Relaxed structures from a DFT study of an ordered monolayer of the phosphonic acid C11H26NO3P (R-PO(OH)2 → RPO3H* + H*, R = 11-aminoundecyl, H* on a surface anion) on bare anatase TiO2(101)

They can include metastable forms, forms that only their symmetry keeps from distorting, and reference structures, such as a clean host or a free molecule. Many lattices were held, and may come from another functional. Learned potentials proposed many of the starting structures, and made any amorphous part.

A slab (22 C, 52 H, 2 N, 38 O, 2 P and 16 Ti atoms), relaxed in rev-vdW-DF2 with the first 12 atoms held:
132
Lattice="1.8875 5.1237 0 -7.5501 0 0 0 0 48" pbc="T T F"
O -3.777 1.525 1
O -0.002 1.525 1
O -5.664 3.627 1.66
O -1.889 3.627 1.66
Ti -3.776 3.12 1.879
Ti -0.001 3.12 1.879
Ti -3.777 0.345 2.408
Ti -0.002 0.345 2.408
O -3.777 5.083 2.402
O -0.002 5.083 2.402
O -3.776 2.171 3.378
O -0.001 2.171 3.378
O -5.663 5.034 4.479
O -1.891 5.034 4.48
Ti -3.775 1.647 5.328
Ti -0.003 1.655 5.321
O -5.663 2.069 5.394
O -1.888 2.069 5.392
O -3.776 3.565 5.988
O -0.001 3.566 5.976
Ti -5.663 3.931 6.067
Ti -1.889 3.935 6.076
O -3.77 0.63 6.888
O -0.003 0.632 6.887
O -1.877 3.548 8.041
O -5.676 3.552 8.041
Ti -3.772 0.219 8.833
Ti -0.001 0.243 8.811
O -5.662 0.634 8.916
O -1.884 0.62 8.944
O -3.775 2.108 9.522
O 0.002 2.104 9.559
Ti -5.656 2.483 9.645
Ti -1.892 2.488 9.67
O -5.619 4.313 10.409
O -1.912 4.314 10.421
O -5.632 2.132 11.616
O -1.927 2.12 11.593
Ti -5.662 4.036 12.32
Ti -1.859 3.953 12.386
O 0.004 4.368 12.411
O -3.758 4.379 12.514
O 0.012 0.735 13.032
O -3.77 0.688 13.236
Ti -5.651 1.121 13.208
Ti -1.887 1.146 13.257
O -1.838 2.88 13.945
O -5.658 2.933 13.954
H -5.191 3.154 14.843
O -1.686 0.374 15.095
H -1.844 3.73 15.199
O -5.88 0.661 15.262
H 0.425 1.545 16.041
O -2.024 4.316 16.028
O -4.367 3.394 16.117
P -3.529 4.683 16.243
P -1.584 0.857 16.534
O -0.331 1.829 16.646
H -3.412 2.302 16.562
O -2.794 1.652 17.09
H -0.305 3.922 17.444
H 1.438 4.111 17.447
C 0.497 4.631 17.692
C -5.46 0.159 17.949
H -4.682 0.933 18.042
H -6.431 0.646 18.127
H -4.088 3.341 18.75
H -2.36 3.66 18.724
C -3.337 4.131 18.933
C 0.424 5.009 19.178
H -2.41 0.418 19.382
H -0.652 0.585 19.453
H -0.305 3.056 19.74
H -6.101 3.214 19.827
C 0.504 3.749 20.046
C -3.399 4.518 20.41
H -4.352 5.038 20.629
H -4.48 0.113 20.655
H -4.07 2.552 20.981
H -2.321 2.759 21.052
C -3.278 3.267 21.282
C 0.405 4.003 21.55
H -0.543 4.528 21.778
H 1.216 4.688 21.868
H -0.323 2.024 22.027
H -6.118 2.188 22.123
C 0.483 2.708 22.361
C -3.375 3.498 22.788
H -4.326 4.013 23.026
H -2.567 4.181 23.117
H -4.095 1.508 23.218
H -2.341 1.675 23.322
C -3.292 2.186 23.57
C 0.381 2.899 23.874
H -0.568 3.413 24.12
H 1.189 3.575 24.216
H -0.338 0.901 24.287
H -6.133 1.073 24.399
C 0.463 1.58 24.644
C -3.4 2.344 25.086
H -4.355 2.844 25.338
H -4.105 0.334 25.446
H -2.599 3.019 25.445
H -2.354 0.514 25.571
C -3.312 1.008 25.824
C 0.351 1.737 26.16
H -0.605 2.236 26.411
H -6.401 2.416 26.518
H 1.533 4.854 26.548
H -4.263 5.034 26.649
C -7.105 0.407 26.908
C -3.436 1.127 27.343
H -4.4 1.608 27.595
H -2.652 1.803 27.735
H -2.237 4.215 27.656
H -0.488 4.42 27.798
C -1.457 4.896 28.046
C -7.205 0.552 28.426
H -0.617 1.033 28.691
H -6.411 1.229 28.794
H -5.982 3.652 28.775
H -4.227 3.872 28.925
C -5.197 4.343 29.159
C -1.599 4.982 29.562
H -4.472 0.28 29.824
H -2.727 0.569 29.956
H -0.588 3.242 30.046
N -1.527 3.637 30.158
N -5.249 4.541 30.614
H 1.379 4.885 30.898
H -5.094 3.658 31.105
H -1.716 3.677 31.162

A slab (22 C, 52 H, 2 N, 38 O, 2 P and 16 Ti atoms), relaxed in rev-vdW-DF2 with the first 12 atoms held:
132
Lattice="1.8875 5.1237 0 -7.5501 0 0 0 0 48" pbc="T T F"
O -3.777 1.525 1
O -0.002 1.525 1
O -5.664 3.627 1.66
O -1.889 3.627 1.66
Ti -3.776 3.12 1.879
Ti -0.001 3.12 1.879
Ti -3.777 0.345 2.408
Ti -0.002 0.345 2.408
O -3.777 5.083 2.402
O -0.002 5.083 2.402
O -3.776 2.171 3.378
O -0.001 2.171 3.378
O -5.665 5.035 4.48
O -1.892 5.035 4.481
Ti -3.778 1.648 5.327
Ti -0.007 1.656 5.321
O -5.666 2.07 5.395
O -1.891 2.071 5.393
O -3.779 3.567 5.989
O -0.004 3.567 5.976
Ti -5.665 3.932 6.069
Ti -1.892 3.935 6.077
O -3.774 0.631 6.889
O -0.008 0.634 6.888
O -5.682 3.554 8.042
O -1.883 3.551 8.042
Ti -3.779 0.222 8.832
Ti -0.008 0.247 8.81
O -5.669 0.638 8.917
O -1.891 0.624 8.944
O -3.782 2.111 9.524
O -0.005 2.108 9.56
Ti -5.663 2.486 9.645
Ti -1.9 2.49 9.671
O -5.629 4.316 10.409
O -1.918 4.318 10.422
O -5.641 2.137 11.616
O -1.934 2.124 11.594
Ti -5.672 4.041 12.319
Ti -1.869 3.957 12.386
O -0.005 4.372 12.414
O -3.767 4.384 12.512
O 0.003 0.739 13.035
O -3.779 0.691 13.236
Ti -5.66 1.126 13.206
Ti -1.896 1.15 13.257
O -1.848 2.884 13.946
O -5.664 2.938 13.952
H -5.201 3.16 14.842
O -1.695 0.378 15.099
H -1.852 3.736 15.2
O -5.888 0.668 15.259
H 0.414 1.556 16.037
O -2.034 4.323 16.029
O -4.379 3.403 16.12
P -3.539 4.691 16.241
P -1.593 0.866 16.535
O -0.34 1.839 16.645
H -3.421 2.312 16.563
O -2.802 1.663 17.092
H -0.315 3.934 17.453
H 1.429 4.121 17.456
C 0.487 4.643 17.699
C -5.471 0.175 17.944
H -4.692 0.948 18.033
H -6.441 0.664 18.119
H -2.376 3.677 18.731
H -4.105 3.367 18.764
C -3.349 4.155 18.938
C 0.415 5.028 19.183
H -2.417 0.441 19.383
H -0.659 0.605 19.454
H -0.318 3.082 19.764
H -6.114 3.236 19.847
C 0.493 3.775 20.062
C -3.406 4.56 20.41
H -4.483 0.154 20.644
H -4.355 5.088 20.625
H -4.088 2.608 21.011
H -2.337 2.802 21.072
C -3.289 3.321 21.298
C 0.397 4.047 21.563
H -0.547 4.581 21.786
H 1.212 4.731 21.872
H -0.346 2.081 22.071
H -6.139 2.23 22.156
C 0.468 2.762 22.391
C -3.379 3.574 22.801
H -4.322 4.107 23.034
H -2.56 4.248 23.12
H -4.136 1.605 23.259
H -2.378 1.738 23.35
C -3.317 2.271 23.598
C 0.376 2.976 23.902
H -0.563 3.51 24.145
H 1.197 3.642 24.232
H -0.391 1.006 24.357
H -6.181 1.129 24.433
C 0.435 1.666 24.689
C -3.411 2.446 25.112
H -4.344 2.986 25.364
H -4.221 0.484 25.516
H -2.582 3.091 25.463
H -2.458 0.561 25.572
C -3.375 1.113 25.857
C 0.355 1.844 26.206
H -0.565 2.403 26.463
H -6.351 2.474 26.548
H 1.384 5.034 26.643
H -4.4 5.06 26.671
C -7.184 0.516 26.966
C -3.427 1.245 27.379
H -4.325 1.824 27.667
H -2.557 1.833 27.727
H -0.705 4.399 27.725
H -2.469 4.458 27.792
C -1.554 5.011 28.08
C -7.217 0.674 28.487
H -6.3 1.198 28.823
H -0.507 1.323 28.793
H -4.593 3.807 28.884
H 1.186 3.942 28.899
C -5.437 4.457 29.208
C -1.478 5.095 29.601
H -2.415 0.444 29.903
H -4.185 0.633 29.97
H -2.424 3.318 30.089
N -1.499 3.747 30.182
N -5.511 4.642 30.664
H -4.632 5.024 31.025
H -5.667 3.748 31.134
H -1.272 3.768 31.178

A slab (22 C, 52 H, 2 N, 38 O, 2 P and 16 Ti atoms), relaxed in rev-vdW-DF2 with the first 12 atoms held:
132
Lattice="1.8875 5.1237 0 -7.5501 0 0 0 0 48" pbc="T T F"
O -3.777 1.525 1
O -0.002 1.525 1
O -5.664 3.627 1.66
O -1.889 3.627 1.66
Ti -3.776 3.12 1.879
Ti -0.001 3.12 1.879
Ti -3.777 0.345 2.408
Ti -0.002 0.345 2.408
O -3.777 5.083 2.402
O -0.002 5.083 2.402
O -3.776 2.171 3.378
O -0.001 2.171 3.378
O -5.668 5.035 4.484
O -1.889 5.035 4.482
Ti -3.779 1.652 5.327
Ti -0.004 1.653 5.323
O -5.667 2.074 5.392
O -1.89 2.07 5.398
O -3.779 3.567 5.983
O -0.004 3.567 5.992
Ti -5.666 3.932 6.081
Ti -1.893 3.936 6.078
O -3.789 0.637 6.89
O 0.005 0.634 6.89
O -1.901 3.559 8.044
O -5.661 3.555 8.052
Ti -3.777 0.241 8.83
Ti -0.009 0.244 8.814
O -1.893 0.646 8.915
O -5.669 0.635 8.951
O -0.006 2.114 9.541
O -3.782 2.114 9.567
Ti -5.67 2.488 9.677
Ti -1.892 2.502 9.665
O -5.692 4.331 10.423
O -1.865 4.324 10.412
O -1.877 2.141 11.609
O -5.699 2.155 11.631
Ti -5.698 4.03 12.334
Ti -1.874 4.024 12.373
O -3.789 4.435 12.406
O 0 4.399 12.496
O -3.772 0.746 13.129
O -0.028 0.711 13.222
Ti -5.667 1.087 13.237
Ti -1.895 1.234 13.273
O -1.893 2.979 13.935
O -5.613 2.909 13.953
H -5.797 3.384 14.85
O -5.634 0.315 15.12
O -2.068 0.792 15.315
H -1.487 3.441 15.292
H -3.491 1.504 16.045
O 1.323 3.996 16.128
O -1.204 3.776 16.237
P 0.016 4.77 16.322
P -5.517 0.776 16.566
O -4.227 1.698 16.702
H -6.55 2.663 16.691
O -6.679 1.697 17.052
H -4.542 3.997 17.541
H -2.785 3.927 17.578
C -3.642 4.581 17.779
C -1.876 0.232 18.032
H -1.019 0.922 18.11
H -2.791 0.815 18.215
H -0.677 3.458 18.83
H 1.074 3.641 18.844
C 0.131 4.188 19.021
C -3.664 5.037 19.246
H -6.46 0.51 19.447
H -4.692 0.575 19.468
H -4.462 3.138 19.899
H -2.703 3.234 19.958
C -3.624 3.812 20.166
C 0.077 4.607 20.491
H -2.742 0.048 20.691
H -0.976 0.175 20.72
H -0.679 2.692 21.134
H -6.471 2.824 21.187
C 0.146 3.382 21.403
C -3.693 4.128 21.661
H -4.622 4.688 21.883
H -2.858 4.801 21.94
H -4.469 2.189 22.223
H -2.709 2.306 22.289
C -3.639 2.861 22.52
C 0.075 3.677 22.9
H -0.854 4.235 23.126
H 0.91 4.343 23.192
H -0.718 1.739 23.428
H -6.507 1.836 23.488
C 0.12 2.397 23.734
C -3.713 3.11 24.028
H -4.64 3.665 24.267
H -2.877 3.768 24.336
H -4.513 1.165 24.535
H -2.75 1.253 24.582
C -3.669 1.814 24.841
C 0.054 2.617 25.244
H -0.865 3.181 25.496
H 0.901 3.255 25.564
H -6.573 0.725 25.732
H -0.788 0.683 25.714
C 0.077 1.303 26.023
C -3.72 2.023 26.356
H -4.621 2.611 26.617
H -2.855 2.637 26.673
H -4.624 0.123 26.846
H -2.858 0.098 26.839
C -3.731 0.709 27.14
C 0.06 1.469 27.542
H -0.821 2.071 27.837
H -6.601 2.048 27.86
H -4.792 4.617 27.91
H 0.996 4.704 28.005
C 0.037 0.125 28.269
C -3.729 0.897 28.659
H -2.792 1.404 28.966
H -4.545 1.572 28.97
H -1.143 4.022 29.084
H -2.909 4.196 29.135
C -1.965 4.698 29.411
C -7.41 0.232 29.787
H -6.457 0.715 30.066
H -0.675 0.895 30.161
H 1.106 3.573 30.3
N -5.525 4.015 30.386
N -2.001 4.916 30.864
H -2.994 0.163 31.196
H -2.163 4.035 31.357
H -5.294 4.05 31.381

A slab (22 C, 52 H, 2 N, 54 O, 2 P and 24 Ti atoms), relaxed in rev-vdW-DF2 with the first 18 atoms held:
156
Lattice="-9.4376 5.1237 0 -1.8875 -5.1237 0 0 0 48" pbc="T T F"
O -1.889 -3.598 1
O -7.552 1.525 1
O -3.777 1.525 1
O -7.552 -1.496 1.66
O -3.777 -1.496 1.66
O -9.44 3.627 1.66
Ti -5.664 -2.004 1.878
Ti -1.889 -2.004 1.878
Ti -7.551 3.12 1.878
Ti -1.89 -4.779 2.408
O -9.439 -0.04 2.402
O -5.664 -0.04 2.402
O -1.889 -0.04 2.402
Ti -7.552 0.345 2.408
Ti -3.777 0.345 2.408
O -5.664 -2.953 3.378
O -1.889 -2.953 3.378
O -7.552 2.171 3.378
O -7.55 -0.093 4.483
O -3.778 -0.091 4.483
O -9.437 5.033 4.476
Ti -1.889 -3.478 5.321
Ti -7.549 1.652 5.321
Ti -3.775 1.652 5.323
O -3.777 -3.055 5.396
O -9.437 2.065 5.395
O -5.662 2.07 5.394
O -5.663 -1.561 5.991
O -1.891 -1.559 5.978
O -7.548 3.563 5.986
Ti -7.552 -1.192 6.076
Ti -3.776 -1.192 6.075
Ti -9.441 3.927 6.074
O -1.892 -4.493 6.884
O -7.539 0.63 6.889
O -3.779 0.633 6.891
O -9.445 3.544 8.021
O -7.546 -1.572 8.057
O -3.773 -1.566 8.053
Ti -1.885 -4.902 8.815
Ti -7.545 0.238 8.814
Ti -3.775 0.239 8.818
O -9.434 0.613 8.92
O -5.656 0.636 8.944
O -1.889 0.638 8.932
O -1.887 -3.026 9.545
O -7.543 2.112 9.52
O -5.664 -3.012 9.562
Ti -3.769 -2.641 9.667
Ti -9.437 2.475 9.651
Ti -5.66 2.49 9.679
O -7.525 -0.791 10.432
O -3.772 -0.79 10.43
O -9.442 4.293 10.386
O -3.794 -2.965 11.608
O -9.389 2.108 11.571
O -5.703 2.155 11.65
Ti -7.573 -1.089 12.344
Ti -3.775 -1.109 12.34
Ti -9.4 3.931 12.331
O -9.42 -0.797 12.476
O -1.886 -0.792 12.479
O -5.654 -0.682 12.463
O -1.881 -4.368 12.816
Ti -3.701 -4.054 13.187
O -7.58 0.71 13.228
O -3.734 0.688 13.212
Ti -5.659 1.114 13.266
Ti -9.468 1.167 13.278
O -9.419 2.897 13.922
O -3.847 -2.24 13.966
O -5.527 2.955 13.987
H -4.475 -2.104 14.763
H -6.804 -2.009 14.778
O -10.075 0.545 15.087
O -1.363 0.516 15.11
O -5.642 0.637 15.156
H -9.418 3.295 15.489
P -1.928 -4.87 15.885
O -5.562 -1.808 15.87
H -3.184 0.102 16.155
P -5.36 -0.354 16.291
O -9.453 3.858 16.341
O -3.872 -0.122 16.83
H -1.512 -2.898 17.049
H -7.459 -0.124 17.247
H -6.326 2.213 17.257
C -1.88 -3.885 17.382
H -3.999 -3.436 17.446
C -6.447 0.08 17.65
H -10.524 0.809 18.021
C -3.194 -3.706 18.149
C -6.35 1.535 18.129
H -8.463 1.835 18.426
H -6.286 -0.631 18.477
H -2.761 -1.662 18.638
H -1.608 0.473 18.637
H -5.397 1.68 18.671
H -9.187 -1.081 18.861
C -7.536 1.896 19.027
C -3.065 -2.58 19.176
H -5.2 -2.272 19.213
C -7.444 3.286 19.657
H -7.634 1.142 19.832
H -9.567 3.67 19.805
H -2.253 -2.805 19.893
C -4.36 -2.295 19.935
H -4.1 -0.154 19.979
H -6.546 3.338 20.304
H -10.232 0.655 20.526
C -8.687 3.638 20.477
H -4.586 -3.125 20.63
C -4.3 -0.972 20.7
H -6.435 -0.627 20.821
C -10.463 -0.163 21.236
H -8.886 2.824 21.202
H -1.258 0.269 21.326
H -3.429 -0.986 21.384
C -5.559 -0.644 21.5
H -5.251 1.496 21.504
H -9.601 -0.212 21.93
C -0.401 0.19 22.024
H -1.899 -2.809 22.145
H -5.76 -1.456 22.225
C -5.464 0.692 22.238
H -7.595 1.062 22.334
H -0.648 -0.647 22.707
C -2.162 -3.64 22.829
H -4.275 -3.169 22.911
H -4.603 0.67 22.933
C -6.727 1.048 23.022
H -6.399 3.183 23.001
H -10.749 1.393 23.533
C -3.422 -3.264 23.61
H -3.001 -1.137 23.707
C -6.632 2.393 23.741
H -6.938 0.25 23.761
H -8.759 2.785 23.778
H -3.701 -4.081 24.302
C -3.26 -1.963 24.396
H -9.386 -0.242 24.448
H -5.778 2.367 24.445
H -5.357 -1.457 24.486
C -7.911 2.766 24.492
H -2.407 -2.063 25.098
H -0.393 -0.546 25.145
C -4.506 -1.565 25.181
H -8.158 1.991 25.242
C -7.825 4.119 25.189
N -4.302 -0.265 25.842
N -9.096 4.451 25.848
H -4.775 -2.387 25.878
H -8.928 -1.041 25.967
H -5.148 0.026 26.338
H -10.908 0.216 26.35
H -3.564 -0.343 26.548

A slab (22 C, 52 H, 2 N, 54 O, 2 P and 24 Ti atoms), relaxed in rev-vdW-DF2 with the first 18 atoms held:
156
Lattice="-5.6626 -5.1237 0 5.6626 -5.1237 0 0 0 48" pbc="T T F"
O -0.002 -8.722 1
O -1.889 -3.598 1
O 1.886 -3.598 1
O -1.889 -6.62 1.66
O 1.886 -6.62 1.66
O -0.002 -1.496 1.66
Ti -0.001 -7.128 1.879
Ti -1.889 -2.004 1.879
Ti 1.886 -2.004 1.879
Ti -0.002 -9.903 2.408
O -3.777 -5.164 2.402
O -0.002 -5.164 2.402
O 3.773 -5.164 2.402
Ti -1.89 -4.779 2.408
Ti 1.885 -4.779 2.408
O -0.001 -8.077 3.378
O -1.889 -2.953 3.378
O 1.886 -2.953 3.378
O -1.888 -5.212 4.484
O 1.886 -5.21 4.48
O 0 -0.086 4.48
Ti -0.001 -8.589 5.315
Ti -1.893 -3.468 5.321
Ti 1.889 -3.47 5.326
O -1.887 -8.169 5.393
O 1.884 -8.172 5.392
O -0.002 -3.048 5.393
O -3.774 -6.678 5.99
O -0.002 -6.677 5.988
O 3.772 -6.679 5.983
Ti -1.888 -6.31 6.082
Ti 1.886 -6.305 6.077
Ti -0.002 -1.195 6.073
O -0.009 -9.606 6.886
O -1.893 -4.483 6.89
O 1.891 -4.483 6.887
O 1.885 -6.683 8.04
O 0.001 -1.56 8.037
O -1.883 -6.679 8.062
Ti 0 -9.991 8.793
Ti -1.901 -4.873 8.816
Ti 1.892 -4.885 8.837
O -3.784 -4.472 8.924
O -0.005 -4.489 8.931
O 3.779 -4.468 8.94
O -1.887 -3 9.536
O 1.887 -3.001 9.535
O -0.004 -8.125 9.573
Ti -1.889 -7.748 9.688
Ti 1.884 -7.728 9.67
Ti -0.001 -2.648 9.654
O -1.921 -5.889 10.439
O 1.89 -5.908 10.413
O -0.01 -0.806 10.393
O -1.937 -8.061 11.635
O 1.935 -8.086 11.591
O 0.026 -2.982 11.62
Ti -1.954 -6.199 12.345
Ti 0.001 -1.102 12.269
Ti 1.896 -6.269 12.414
O -0.009 -5.807 12.438
O -3.808 -5.931 12.529
O 3.77 -5.826 12.452
O 0.013 -9.444 12.826
O -1.949 -4.432 13.246
O 1.914 -4.369 13.225
Ti 0.044 -4.054 13.249
Ti 3.829 -4.01 13.234
Ti -3.812 -3.896 13.264
O 1.936 -7.304 13.932
O -1.853 -7.328 13.982
O -0.195 -2.171 13.979
H -0.985 -1.987 14.53
H -1.785 -6.924 14.915
O 0.027 -4.659 15.11
O 4.371 -4.69 15.071
O -4.371 -4.434 15.173
P -0.042 -9.667 15.971
H -2.86 -3.997 16.001
O -1.508 -6.298 16.337
P -0.864 -4.91 16.338
O -1.982 -3.773 16.431
H 0.631 -1.614 16.488
H -0.717 -7.596 16.648
O -0.228 -8.45 16.942
C 0.196 -0.802 17.098
H 1.579 -6.204 17.166
H 0.791 -3.752 17.548
H -0.782 -1.148 17.475
C 0.183 -4.643 17.776
H -3.729 -4.846 17.859
C 1.081 -5.85 18.088
H 2.357 -2.178 18.121
C -4.51 -5.522 18.243
H 0.452 -6.685 18.439
H -0.456 -4.395 18.64
H 2.882 -4.833 18.747
H -2.366 -2.222 18.813
C -3.812 -6.708 18.905
H -5.07 -4.933 18.991
C 2.135 -5.544 19.152
H 1.111 -2.249 19.389
H -2.078 -5.547 19.458
H -1.48 -7.984 19.649
C 2.835 -6.805 19.663
C -2.766 -6.272 19.932
H 1.657 -5.027 20.008
H 2.075 -7.496 20.078
H 4.666 -5.845 20.305
C -1.96 -7.445 20.49
H -0.659 -3.224 20.494
C 3.888 -6.508 20.729
H -3.257 -5.725 20.762
H -0.177 -6.336 21.036
H 3.013 -3.048 20.962
H 0.358 -8.788 21.236
C -1.112 -2.631 21.314
C -0.891 -7.042 21.505
H 3.42 -5.929 21.55
H -1.884 -3.285 21.763
H 0.707 -1.624 21.906
H 1.138 -4.099 22.036
C -0.132 -8.244 22.069
H -1.364 -6.483 22.337
C -0.038 -2.31 22.354
H -0.855 -8.959 22.506
H 1.659 -7.191 22.684
H -3.551 -4.541 22.849
C 0.681 -3.55 22.884
C 0.916 -7.886 23.122
H -0.489 -1.752 23.199
H -0.055 -4.25 23.324
H 2.985 -4.981 23.535
H 2.484 -2.512 23.468
C -4.031 -3.992 23.684
H 0.434 -7.328 23.949
C 1.766 -3.229 23.912
H -4.778 -4.686 24.115
H -1.784 -5.42 24.336
H -2.247 -2.928 24.314
C 2.521 -4.466 24.397
C -2.968 -3.657 24.732
H 1.806 -5.187 24.841
H 1.311 -2.698 24.772
H -1.354 -8.528 24.989
C -2.199 -4.891 25.215
C 3.61 -4.147 25.415
H -3.445 -3.159 25.601
H -2.895 -5.604 25.693
N 4.384 -5.358 25.739
H -0.447 -3.955 25.754
H 3.762 -6.077 26.121
N -1.092 -4.646 26.148
H 3.146 -3.668 26.304
H 5.079 -5.157 26.462
H -1.443 -4.25 27.024

A slab (22 C, 52 H, 2 N, 54 O, 2 P and 24 Ti atoms), relaxed in rev-vdW-DF2 with the first 18 atoms held:
156
Lattice="-9.4376 5.1237 0 -1.8875 -5.1237 0 0 0 48" pbc="T T F"
O -1.889 -3.598 1
O -7.552 1.525 1
O -3.777 1.525 1
O -7.552 -1.496 1.66
O -3.777 -1.496 1.66
O -9.44 3.627 1.66
Ti -5.664 -2.004 1.878
Ti -1.889 -2.004 1.878
Ti -7.551 3.12 1.878
Ti -1.89 -4.779 2.408
O -9.439 -0.04 2.402
O -5.664 -0.04 2.402
O -1.889 -0.04 2.402
Ti -7.552 0.345 2.408
Ti -3.777 0.345 2.408
O -5.664 -2.953 3.378
O -1.889 -2.953 3.378
O -7.552 2.171 3.378
O -7.546 -0.091 4.483
O -3.776 -0.092 4.492
O -9.443 5.034 4.471
Ti -1.897 -3.46 5.308
Ti -7.544 1.643 5.325
Ti -3.773 1.641 5.333
O -3.777 -3.054 5.401
O -9.438 2.068 5.388
O -5.661 2.069 5.397
O -5.662 -1.56 5.996
O -1.891 -1.562 5.986
O -7.549 3.566 5.978
Ti -7.549 -1.195 6.083
Ti -3.782 -1.186 6.1
Ti -9.435 3.923 6.053
O -1.891 -4.489 6.871
O -7.545 0.632 6.894
O -3.778 0.632 6.903
O -7.553 -1.578 8.045
O -9.437 3.554 8.021
O -3.776 -1.565 8.074
Ti -1.91 -4.854 8.767
Ti -7.539 0.218 8.83
Ti -3.767 0.214 8.856
O -9.441 0.628 8.92
O -1.891 0.646 8.93
O -5.657 0.614 8.955
O -5.661 -3.005 9.543
O -1.895 -3.017 9.542
O -7.546 2.101 9.55
Ti -9.434 2.469 9.612
Ti -3.783 -2.624 9.729
Ti -5.653 2.477 9.678
O -7.551 -0.821 10.42
O -9.482 4.333 10.366
O -3.731 -0.799 10.472
O -3.833 -2.995 11.647
O -5.613 2.107 11.619
O -9.446 2.183 11.568
Ti -9.49 4.052 12.213
Ti -7.524 -1.136 12.371
O -9.433 -0.672 12.357
Ti -3.787 -1.171 12.455
O -5.669 -0.746 12.49
O -1.866 -0.878 12.633
O -1.923 -4.316 12.811
Ti -9.496 1.074 13.134
O -7.566 0.695 13.179
Ti -3.778 -3.965 13.342
O -3.75 0.685 13.255
Ti -5.683 1.167 13.289
O -8.993 2.937 13.92
O -5.878 2.931 13.943
O -3.895 -2.239 14.016
H -8.004 2.971 13.96
O -9.99 0.671 15.008
O -5.69 0.52 15.173
O -1.235 0.583 15.174
H -7.688 -1.515 15.333
H -4.551 -1.896 15.37
H -9.245 3.326 15.43
P -1.78 -4.829 15.879
O -7.497 -1.003 16.21
O -5.031 -1.69 16.26
P -6.021 -0.475 16.275
O -9.251 3.889 16.282
H -2.199 -2.028 16.765
H -6.876 2.131 17.217
C -1.61 -4.005 17.468
C -2.356 -2.682 17.64
H -9.959 1.272 17.582
H -3.441 -2.873 17.691
C -5.845 0.322 17.862
H -4.802 0.687 17.865
C -6.805 1.493 18.114
H -1.917 -4.731 18.239
H -2.551 -0.002 18.283
H -7.819 1.106 18.316
H -9.098 -0.927 18.689
H -5.924 -0.444 18.653
H -0.796 -1.761 18.803
C -1.88 -1.963 18.902
H -5.27 2.657 19.073
C -2.625 -0.66 19.173
H -3.7 -0.883 19.3
C -6.307 2.334 19.291
C -7.154 3.566 19.596
H -4.716 -3.083 19.81
H -1.991 -2.635 19.775
H -8.193 3.258 19.824
H -9.324 1.168 20.229
H -6.239 1.699 20.197
H -1.044 0.314 20.29
C -2.121 0.084 20.409
H -7.435 -0.461 20.545
C -2.886 1.376 20.695
C -8.48 -0.752 20.769
H -3.959 1.141 20.829
C -9.284 0.5 21.111
H -5.018 -1.055 21.345
H -2.191 -0.584 21.289
H -10.334 0.216 21.323
H -8.418 -1.403 21.664
H -3.193 -2.752 21.784
H -9.525 3.203 21.768
C -4.264 -2.999 21.927
H -7.667 1.547 22.1
C -5.042 -1.719 22.233
C -8.719 1.271 22.306
H -6.105 -1.965 22.411
C -9.513 2.53 22.647
H -4.309 -3.67 22.806
H -1.134 -2.866 22.828
H -5.21 0.998 22.833
H -8.687 0.601 23.187
H -3.433 -0.728 23.29
H -0.321 0.094 23.257
C -4.506 -0.96 23.446
C -5.266 0.337 23.718
H -7.911 3.553 23.682
H -6.336 0.097 23.866
C -8.973 3.296 23.856
C -0.335 -0.558 24.151
H -4.56 -1.615 24.336
H -1.397 -0.81 24.329
H -8.99 2.635 24.746
H -2.468 -3.064 24.756
H -3.662 1.295 24.818
C -4.744 1.101 24.929
N -5.425 2.402 25.051
H -10.067 0.46 25.196
H -6.429 2.262 25.2
C -11.146 0.235 25.348
N -2.538 -3.694 25.561
H -4.851 0.46 25.832
H -6.964 -2.209 25.865
H -9.326 4.735 26.258
H -2.222 -3.165 26.376

A slab (11 C, 26 H, 1 N, 35 O, 1 P and 16 Ti atoms), relaxed in rev-vdW-DF2 with the first 12 atoms held:
90
Lattice="1.8875 5.1237 0 -7.5501 0 0 0 0 48" pbc="T T F"
O -3.777 1.525 1
O -0.002 1.525 1
O -5.664 3.627 1.66
O -1.889 3.627 1.66
Ti -3.776 3.12 1.878
Ti -0.001 3.12 1.878
Ti -3.777 0.345 2.408
Ti -0.002 0.345 2.408
O -3.777 5.083 2.402
O -0.002 5.083 2.402
O -3.776 2.171 3.378
O -0.001 2.171 3.378
O -5.668 5.034 4.485
O -1.887 5.037 4.48
Ti 0.001 1.648 5.334
Ti -3.782 1.659 5.311
O -5.665 2.071 5.398
O -1.89 2.077 5.389
O -3.78 3.571 5.975
O 0 3.564 6.002
Ti -5.665 3.943 6.084
Ti -1.889 3.926 6.074
O -3.774 0.643 6.885
O -0.008 0.631 6.893
O -1.916 3.559 8.035
O -5.637 3.56 8.061
Ti -3.793 0.265 8.786
Ti 0.007 0.229 8.859
O -1.895 0.636 8.935
O -5.663 0.651 8.936
O 0 2.133 9.491
O -3.781 2.103 9.614
Ti -5.67 2.523 9.688
Ti -1.88 2.477 9.65
O -5.666 4.335 10.449
O -1.908 4.323 10.378
O -5.813 2.148 11.633
O -1.744 2.179 11.614
Ti -1.921 4.096 12.251
Ti -5.678 3.939 12.481
O -3.806 4.369 12.457
O 0 4.415 12.499
O -3.787 0.833 12.786
Ti -1.91 1.129 13.198
Ti -5.703 1.145 13.252
O -0.016 0.685 13.364
O -1.944 3.007 13.928
O -5.607 2.865 14.01
H -2.525 3.275 14.672
O -5.057 0.375 15.054
O -2.476 0.702 15.08
H -4.707 2.813 15.457
P -3.817 0.881 15.819
O -4.047 2.437 16.129
H -1.27 3.268 16.376
H 0.105 4.11 17.072
C -0.951 3.847 17.258
C -3.668 0.014 17.384
H -0.6 1.108 17.467
H -2.811 4.915 17.712
H -3.224 0.704 18.123
H -6.757 1.896 18.213
C -0.276 1.657 18.374
C -1.071 2.959 18.495
H -5.584 4.011 18.647
H -2.141 2.723 18.661
H -0.736 3.513 19.393
H -4.214 4.834 19.397
C -5.284 4.59 19.543
C -0.425 0.764 19.608
H -1.496 0.519 19.752
H -4.984 1.845 19.809
H -0.122 1.335 20.508
H -3.573 2.646 20.499
C -4.638 2.412 20.695
C -5.429 3.717 20.791
H -2.423 4.803 20.881
H 1.054 3.491 20.977
H -2.882 0.446 21.584
H -5.092 4.289 21.678
C -3.947 0.22 21.776
C -4.74 1.518 21.932
H -1.795 2.653 21.959
H -5.804 1.288 22.13
N -1.371 3.185 22.725
H -4.378 2.072 22.819
C -2.143 4.411 22.979
H -3.212 4.222 23.219
H -1.374 2.571 23.543
H -1.705 4.908 23.863
